Computed values

Q: What does ωB97X-D3(BJ) give for MoH(O)2I + H2 → MoH2(O)2 + HI (gas-phase protonolysis)?
A: The Mo-I distance (reacting bond in the first reactant) is 2.57 Å, the Mo-I Mayer bond order (reacting bond in the first reactant) is 1.12, the Hirshfeld charge on the Mo in the first reactant is 0.79 e, the H-H distance (reacting bond in the second reactant) is 0.76 Å and the H-H Mayer bond order (reacting bond in the second reactant) is 1.00.